Computed values

formula, space group, theory, formation enthalpy [eV/atom]
SrCuCo2F8, No. 65, GGA-PBEsol, -2.1